Simulation summary

formula, functional, remark, result
Rh(001) on BaWO4(001) (scheelite structure), r2SCAN+rVV10, -, vertical distance across the interface 1.73 Å
"Ga0.5Al0.5Sb/Ga0.0625Al0.9375Sb interface, coherently strained to (001)-oriented GaSb", HSE06 with spin–orbit coupling, -, conduction band offset ΔE_c (positive if lower in Ga0.5Al0.5Sb) 0.042 eV; valence band offset ΔE_v (positive if lower in Ga0.0625Al0.9375Sb) 0.197 eV; calculated band gap of Ga0.5Al0.5Sb 1.184 eV; calculated band gap of Ga0.0625Al0.9375Sb 1.423 eV
C49-TiSi2 on ZnO(000-1), DFT-r2SCAN, -, interface energy -1.07 J/m2
Cmcm Nb2B3(010) on C2/c GdNbO4(010), r2SCAN+rVV10, -, closest atomic contact across the interface 2.09 Å; interface dipole 0.26 eV
tin(100) bonded to ilmenite-type zinc metatitanate (0001), r2SCAN+rVV10 with HSE06 band edges, -, electron injection barrier 1.70 eV
tetragonal copper indium diselenide (110)/tetragonal InGaP2(100) [zincblende (110)] interface, DFT-HSE06, not checked against measurements, valence band offset ΔE_v (positive if lower in InGaP2) 0.16 eV; conduction band offset ΔE_c (positive if lower in InGaP2) -0.90 eV
diamond(110) with a nickel monoboride overlayer, r2SCAN with HSE06 band edges, this method failed its lab check, electron injection barrier 4.44 eV; hole injection barrier 0.85 eV
rhombohedral bismuth selenide (0001) on an orthorhombic dysprosium chloride (001) substrate, r2SCAN+rVV10, -, W_sep 0.18 J/m2; closest atomic contact across the interface 3.45 Å; interface dipole 0.02 eV
hexagonal LaCu2(10-11) on a rhombohedral Pt2Te3(0001) substrate, r2SCAN+rVV10, -, W_sep 1.32 J/m2; closest atomic contact across the interface 2.54 Å; work function of LaCu2 minus that of Pt2Te3 -1.73 eV
InGaAs2(110) with a WIr3 overlayer, r2SCAN with HSE06 band edges, this method failed its lab check, electron injection barrier -0.35 eV; hole injection barrier 0.87 eV
Ia-3 In2O3(100) on P21/c La2SiO5(100), r2SCAN+rVV10, -, W_sep 1.90 J/m2; closest atomic contact across the interface 2.08 Å; interface dipole 2.20 eV
a-HfO2 with a La3Cd overlayer, DFT-r2SCAN, a learned potential made the glass, vacuum work function of the separated metal slab 2.689 eV
cubic terbium arsenide (100) on a cubic strontium selenide (100) substrate, r2SCAN+rVV10, -, closest atomic contact across the interface 3.15 Å; interface dipole 0.53 eV
"PtSi on Si(111), with segregated Zn", r2SCAN with HSE06 band edges, this method failed its lab check, electron injection barrier 0.68 eV; hole injection barrier 0.44 eV
zinc telluride (110) with a lutetium overlayer, DFT-r2SCAN, -, interface energy -1.49 J/m2
"La5Si3 on Si(111), with segregated Ir", DFT-r2SCAN, -, interface energy -0.36 J/m2